When $\mathrm{In_{Zn}}$ in ZnTe (zinc telluride) (q = +1) is calculated with HSE06, the distance from In to Te (the 4 nearest Te) is 2.79 Å and the stretching force constant between In and Te (the 4 nearest Te) is 5.1 eV/Å².